Calculated properties

At the LAK on r²SCAN geometries level, an In atom (bonded to 6 O at 2.06 to 2.30 Å) in a-InGaZnO4 obtained at a quenching rate of 3 K ps⁻¹ (quenched sample no. 5, free of defects) (remark: such values missed their lab check, which had only other elements; a learned potential made the glass) shows a ¹¹⁵In nuclear quadrupole coupling constant (C_Q) of -168 MHz.